Computed values

r2SCAN gives monoclinic Si7C [C2/m] a lattice constant a of 24.02 Å, a length of lattice vector b of 3.646 Å, a cell parameter along the c axis of 6.365 Å, a volumetric mass density of 2.496 g/cc, an average distance from each atom to its closest neighbor of 2.140 Å and a conventional-cell β of 95.20 degrees.